First-principles data

W at the Σ5 (001) twist grain boundary in fcc Ir, one solute atom per 0.74 nm² by r²SCAN (remark: this method missed its lab check) -> solute segregation energy to the lowest-energy site from a substitutional site in bulk Ir (negative if bound) -0.21 eV